Computed values

r2SCAN predicts that L21 Co2MnAl(110) (remark: on (110), next to Mn) has an energy barrier for H2 dissociation from the molecularly adsorbed state (r²SCAN) of 0.00 eV and an ETS(H2 dissociation, r²SCAN) of -0.11 eV. r2SCAN+rVV10 predicts that EuCuGa2 (space group Cmcm) has a ρ_calc of 7.66 g/cm^3, an E_compound − E_competing phases of 25 meV/atom, an E_coh of 3.62 eV/atom and a DOS at EF of 0.48 per eV per atom. r2SCAN predicts that Fe3Ir (space group P6_3/mmc) has a mean E_vac for a set of vacancies of 2.01 eV. HSE06 gives Na2UO2(BO3) (space group Cmcm) a maximum on-site magnetic moment of 0.76 Bohr magnetons, a volume magnetization μ0M of 0.00 T and an energy by which FM order is favored over the best competing order of -1 meV per magnetic atom. r2SCAN gives ScAsS (space group Pnma) a shear modulus of 40 GPa and a Young's modulus of elasticity of 97 GPa. PBE0 gives Sr24Ca7ZnO32 (space group R3m) a magnetic moment per atom of 0.00 μ_B/atom. r2SCAN+rVV10 gives FeZr3I3 (space group P2_1/m) a shear modulus of 21 GPa and a Young's modulus of elasticity of 50 GPa. derived from HSE06, and from the study of doping limits (r2SCAN+rVV10, against HSE06's band edges) predicts that In2SnSe4 (space group C2/m) has an energy span from the hole-doping limit to the electron-doping limit of 0.21 eV. r2SCANh predicts that Ag6GeO4(SO4) (space group I4_1/amd) has a calculated energy band gap of 0.68 eV. r2SCAN predicts that ZrPd2Si2(112) (space group I4/mmm) has an E_surf of 1.58 J/m². r2SCAN+U predicts that Na4CrO5 (space group P-1) has a ρ_calc of 2.34 g/cm^3 and an E_compound − E_competing phases of 29 meV/atom. r2SCAN gives Li3Ni4Al2 (space group P-3m1) a formation energy of -0.27 eV/atom. a fit to the RPA's screening (on r2SCAN's bands) predicts that BaCa2Si3O9 (space group P-1) has a screening wave vector of 1.42 Å⁻¹. r2SCAN predicts that MgTeO4 (space group P2_1/c) has a ρ_calc of 5.36 g/cm^3, an E_compound − E_competing phases of -53 meV/atom and an E_coh of 4.33 eV/atom. r2SCAN gives cubic SrVO3(100) (space group Pm-3m) an E_surf of 1.26 J/m². r2SCAN gives LaScSi (space group I4/mmm) (NSP calculation) a formation energy of -0.68 eV/atom. r2SCAN predicts that Ag3GeO4(100) (space group P-43n) has an E_surf of 0.60 J/m². the study of a defect in HSE06 (with r2SCAN's lattice and size correction) gives the Mo_Y defect in YTa3N6 (space group P2_1/m) a HSE06-calculated depth ΔE of the deepest defect level from the closer of Ec and Ev of 0.14 eV. r2SCAN gives Fe4Co5 (space group I4/mmm) a ρ_calc of 8.41 g/cm^3, an E_compound − E_competing phases of 51 meV/atom, an E_coh of 4.84 eV/atom and a DOS at EF of 0.60 per eV per atom. r2SCAN gives Cu3ScO6 (space group C2/m) a weighted surface energy γ̄ (Wulff shape) of 0.568 J/m², a fraction of the Wulff shape covered by the predominant {hkl} family of 56 %, a flatness of the Wulff construction of 2.59, an elongation of the equilibrium crystal shape of 1.12, a sphericity Ψ of the equilibrium particle shape of 0.73 and a formation energy at a particle size of 5 nm of -1.236 eV/atom. r2SCAN+rVV10 predicts that Ti5CN4 (space group R-3m) has a magnetic moment per atom of 0.00 μ_B/atom. r2SCAN predicts that Ti16Ge4CN7 (space group Pm) (NSP calculation) has a ρ_calc of 5.59 g/cm^3, an E_coh of 6.05 eV/atom and a DOS at EF of 0.444 per eV per atom. r2SCAN+rVV10 gives a (221) slab of BiMg2O2(AsO4) (space group Cmcm) an E_surf of 0.98 J/m². r2SCAN predicts that Zr3PSe3 (space group P2_1/m) has a ρ_calc of 5.76 g/cm^3, an E_compound − E_competing phases of 37 meV/atom, an E_coh of 5.60 eV/atom and a DOS at EF of 0.36 per eV per atom. r2SCAN gives YAlC(001) (space group Cmcm) an E_surf of 1.26 J/m². r2SCAN+rVV10 gives the neutral v_Ag defect in AgInTeS (space group I2_12_12_1) a vacancy-induced change in total magnetic moment of 0.00 Bohr magnetons. HSE06 predicts that calcium metaniobate (space group Pm-3) has a calculated energy band gap of 3.24 eV. r2SCAN predicts that barium thiosilicate (space group P2_1/m) has an ε∞ (r2SCAN) of 4.41. r2SCAN predicts that Cs2MnTe2(001) (space group Ibam) (remark: on (001), next to Mn) has a dissociative chemisorption energy of CH4 with fragments on neighbouring sites at the r²SCAN level of 0.24 eV. r2SCAN predicts that anti-bixbyite zinc nitride (NSP calculation) has a cell volume per atom of 11.5 Å3/atom. r2SCAN predicts that Zr3Fe4Si4(012) (space group Immm) has an E_surf of 2.15 J/m². RPBE predicts that CaMg3Cu(010) (space group Cmmm) has a H adsorption energy (RPBE) of -0.42 eV, a S adsorption energy (RPBE) of -2.75 eV and a RPBE adsorption energy of H relative to that of S of 2.33 eV.